Calculated properties

Calculations on TiZrN [Pmn2_1] with PBEsol yield an a-axis lattice constant of 3.145 Å, a b-axis lattice constant of 5.160 Å, a c-axis length of 5.137 Å, a density of 6.098 g cm⁻³ and an average nearest-neighbour interatomic distance of 2.131 Å.

With PET-MAD-S 1.6 (machine-learned potential), we obtain for Al7As2Sb5 [R3m] a volume per atom of 27.6 A^3/atom.

With PBE+D3(BJ), we obtain for ordered WSe1.75Te0.25 [P3m1] a hole eff. mass (directional harmonic avg.) of 1.189 m₀.

Calculations on ordered In0.5Al0.5P0.5As0.5 [P3m1] ((0001) in-plane biaxial strain of -1.6%) with revPBE+D3(BJ) yield a lowest zone-center optical phonon frequency (negative if imaginary) of 61.16 cm-1.

Calculations on RuAsSb [Pmn2_1] with PBEsol (remark: doubtful: the gap is so narrow that the bands may be crossed or inverted) yield a calculated band-gap energy of 0.03 eV.

With optB88-vdW, we obtain for TiSnSe4 [P2/m] a Fermi-level density of states of 0.341 states/eV per atom, a GH of 14.31 GPa and a polycrystalline Young's modulus (Hill) of 37.53 GPa.

With PBEsol, we obtain for Co2IrRu [P4/mmm] a density of 14.29 g cm⁻³, an average nearest-neighbour interatomic distance of 2.553 Å, an a-axis lattice constant of 3.668 Å, a c-axis length of 3.552 Å and an average Ru-site bond length (12 nearest neighbors) of 2.567 Å.

Calculations on a 2D sheet of AlBP2 with r²SCAN yield a conduction band minimum below the vacuum level of 3.52 eV.

Calculations on Al2GaP2As [Imm2] with HSE06@PBE yield a calculated band-gap energy of 2.14 eV.

With r²SCAN, we obtain for In2AlGaN2As2 [Fmm2] a N(E) within ~0.2 eV of EF of 0.219 states/eV per atom.

Calculations on stannite copper manganese tin sulfide (biaxially strained by +3% in the (110) plane, cell otherwise fixed) with MACE-MPA-0 (machine-learned potential) yield an E_strain of 15.40 meV/atom and an average of the two in-plane principal stresses (tension taken as positive) of 3.735 GPa.

Calculations on ditantalum pentoxide [I4/mmm] with PBEsol (remark: doubtful: it includes the strain energy of another functional's geometry) yield a formation energy of -2.69 eV atom⁻¹. As measured, Ta2O5 (phase not stated) has a formation enthalpy of -488.8 kcal/mol, or -3.028 eV/atom (298 K, combustion calorimetry).